First-principles data

r²SCAN+rVV10 gives tetragonal intermetallic Zr₂RhIrBi₂ [P-4m2] a hole effective mass in the heaviest direction of 0.56 m_0, a splitting between the top two valence bands at the VBM of 0.00 eV, a smallest splitting between the lowest and next conduction bands near the conduction band minimum of 0.23 eV, a closest approach in energy of the top valence band to the next lower band around the VBM of 0.00 eV and an averaged effective mass of the heavier carrier type (electron or hole) of 0.56 m_0.
r²SCAN+rVV10 gives trigonal thallium telluride (TlTe₂) [P-3m1] a cell volume per atom of 31.2 Å3/atom.
r²SCAN gives alpha-CsReO4 [I41/amd] a cell volume per atom of 21.5 Å3/atom.
HSE06 predicts that tetragonal ordered K₀.₂Na₀.₈Cl [I4/m] has a calculated min. direct gap of 6.51 eV.